At the DFT-r2SCAN level, HfTaCAs (space group P63mc) shows a net magnetic moment μ of 0.00 μ_B/atom. According to r²SCAN+rVV10, the (0 0 1) surface of Hf-Rh-Bi compound HfRhBi (space group Pnma) has a vacuum work function of 3.98 eV. According to DFT-r2SCAN, YPS (space group Pnma) has a LTC in the direction of easiest heat flow at 300 K from the phonon Boltzmann equation at the r2SCAN level of 8.73 W/(m·K). According to r²SCAN, with independent particles, manganese aluminum carbide (MnAl6C4) (space group P-3m1) (gap: HSE06, wavelength: 248, period: 100, width: 30, height: 150) has a film RI at 248 nm of 3.15 and a film k at 248 nm of 1.58. According to DFT-HSE06, GeSi3C4 (space group Pmc21) has a ΔEf of -0.10 eV per atom. According to DFT-r2SCAN, CuSbTe2 (space group P63mc) has a ΔEf of -0.07 eV per atom. At the DFT-r2SCAN level, TiMo2ZnC2 (space group P63/mmc) (spin-orbit: if heavy) shows an e-ph-limited resistivity at 300 K, minimised over current direction of 37.96 μΩ-cm, an electrical resistivity anisotropy ratio (max/min) of 1.23, a ρph(77 K) from Ziman's formula (r2SCAN, with any SOC correction) of 3.92 μΩ-cm, a r2SCAN phonon-limited temperature coefficient of resistivity α at 300 K with any correction for spin-orbit coupling of 0.455 % per K, a Drude momentum relaxation time of electrons at 300 K in r2SCAN, with any spin-orbit coupling correction included of 12.6 fs and a r²SCAN intraband plasma frequency with spin-orbit coupling correction, if any of 3.10 eV. According to the Boltzmann equation for a metal (r²SCAN, scaled by Ziman's formula, with PBEsol's spin-orbit correction), L21 MgNi2Sn (spin-orbit: if heavy) has a ρph(77 K) from Ziman's formula (r2SCAN, with any SOC correction) of 1.62 μΩ-cm. According to r²SCAN+U, the (001) surface of NiGeO3 (space group Pnma) has an ionization potential of 6.86 eV. According to r²SCAN+rVV10, Sn2SiS4 (space group P21) has a bulk modulus of 25 GPa. According to Boltzmann equation in r²SCAN, with Co's mass set to 27, magnesium cobaltite (space group P4122) (temperature: 300, mass of: Co, mass: 27.0) (remark: without scattering by spins) has a r2SCAN lattice thermal conductivity κ_lat in the b direction at 300 K from the Boltzmann transport equation with one element's mass altered of 33.49 W/(m·K) and a phonon thermal conductivity in the c direction at 300 K from the BTE with r2SCAN force constants and one element assigned a different mass of 35.46 W/(m·K). According to DFT-r2SCAN, lithium calcium indium arsenide (LiCa4InAs4) (space group P21) has an average volume per atom of 25.1 A^3/atom.